Calculated properties

Calculations on LaMgGeSi (No. 141) with r2SCAN yield a ρ_calc of 4.96 g cm⁻³, a decomposition energy (negative if stable) of -23 meV per atom, a cohesive energy (E_coh) of 4.24 eV atom⁻¹ and a total DOS at the Fermi energy of 0.21 per eV per atom.
Calculations on AgOF (P-1) with r2SCAN yield a maximum local magnetic moment of 0.51 Bohr magnetons, a magnetization of 0.00 T and a ferromagnetic stabilization energy relative to the lowest competing magnetic order of -12 meV per magnetic atom.
With r2SCAN, from the optical spectrum, we obtain for Y2ZrN3 (No. 12) a free-carrier plasma frequency ω_p of 5.17 eV.
Calculations on popovite (Cu5O2(AsO4)2) with r2SCAN+U yield a volume of 12.0 A^3/atom.
Calculations on a (105) slab of Sr3Ag4Ga4 (No. 71) with r2SCAN yield a surface formation energy of 0.76 J m⁻².
Calculations on Y3GaO6 (Cmc21) with r2SCAN yield a calculated Kane energy parameter of the lowest vertical band-to-band transition of 0.99 eV.
Calculations on a (131) slab of CaRhAs2 (No. 63) with r2SCAN+rVV10 yield a work function φ of 4.21 eV.
With r2SCAN, we obtain for MnGe2Se4 (No. 62) a net magnetization of 0.00 Bohr magnetons per atom.
Calculations on Ti3Ru (No. 225) with r2SCAN yield a maximum local magnetic moment of 1.23 Bohr magnetons, a magnetization of 0.53 T, an absolute spin polarisation at the Fermi level of 1 % and a ferromagnetic stabilization energy relative to the lowest competing magnetic order of 21 meV per magnetic atom.
With AMSET without the carriers' screening of phonons (r2SCAN's bands fitted to HSE06's, with spin-orbit coupling), we obtain for ScIn3S6 (No. 146) an AMSET thermopower at 600 K for 10¹⁹ cm⁻³ hole doping of 517 μV/K, a hole POP scattering rate at 600 K (undoped crystal) of 288.7 per ps, a fraction of hole scattering due to polar phonons in the pure crystal at 600 K of 95 % and a hole conductivity σ_p from AMSET (10¹⁹ holes/cm³, 600 K) of 5 S/cm.
Calculations on BaAu2S2 (I41/amd) with strained cells' levels (r2SCAN, without spin-orbit coupling) yield a conduction-band deformation potential of 1.8 eV.
Calculations on a (102) slab of SrRuSi2 (No. 11) with r2SCAN yield a surface formation energy of 1.13 J m⁻².
With r2SCAN, we obtain for a (601) slab of Fe8Si (No. 12) a surface formation energy of 2.44 J m⁻².
Calculations on a (112) slab of CuAu-ordered InGaSb2 with r2SCAN yield a surface formation energy of 0.48 J m⁻².
With r2SCAN, we obtain for NaSi2N3 (No. 36) a lattice thermal conductivity along the most conductive direction at 300 K (BTE, r2SCAN) of 42.20 W/m-K and a r2SCAN gain in phonon thermal conductivity at 300 K with all elements monoisotopic of 0.56 %.
Calculations on BeCdGe2As4 (No. 82) with HSE06 yield a calculated smallest direct band-gap energy E_g,dir of 1.11 eV.